First-principles data

According to r²SCAN, an O atom (bonded to 1 Ga and 3 Zn; 3.87 Å from the defect) at an O vacancy (charge +2; the missing O was bonded to 3 In; nearest metals In at 2.5 Å, In at 2.6 Å, In at 3.0 Å, Zn at 3.2 Å and Zn at 3.4 Å) in amorphous In-Ga-Zn oxide (In:Ga:Zn = 3:1:2) (remark: such values missed their lab check; a learned potential made the glass; the sign means little, as η is near 1) has a ¹⁷O QCC (C_Q) of -2.94 MHz and a quadrupole asymmetry parameter η of 0.98.

At the binary-encounter-Bethe (BEB) theory on G0W0 levels//ωB97X-D3(BJ) level, gaseous YCp3 (name: tris(cyclopentadienyl)yttrium) (remark: not checked against measurements) shows a Maxwellian EII rate coefficient at kT_e = 2 eV of 2.4e-15 m³/s, a Maxwellian EII rate coefficient at kT_e = 3 eV of 1.4e-14 m³/s, a Maxwellian EII rate coefficient at kT_e = 5 eV of 7.3e-14 m³/s and a Maxwellian EII rate coefficient at kT_e = 10 eV of 3.3e-13 m³/s.

According to r2SCAN on r2SCAN+rVV10 geometries, an O atom (bonded to H and C, and to Al of the surface) of intact adsorbed MeOH on bare a-Al2O3 surface (adsorbate coverage of 0.90 per nm²) (remark: one small patch, and a learned potential made the glass; at best metastable, as a reacted form is lower) has an atoms-in-molecules (AIM) charge on O in the ground state of -1.31 e, a Bader charge of O with the core hole (hole charge included) of -0.80 e and a core-hole-induced increase in the adsorbate's Bader electron count (overestimates CT) of 0.14.

According to r2SCAN+rVV10//rev-vdW-DF2, BH2OC(CH3)(CHC(CH3)(O))* → BHOC(CH3)(CHC(CH3)(O))* + H* on Ir(211) (remark: not checked against measurements; a bond is so stretched that an adsorbate may be little more than its pieces; a lower, chelated state may have been missed) has a reaction energy E_rxn, non-interacting separate adsorbates of -0.64 eV.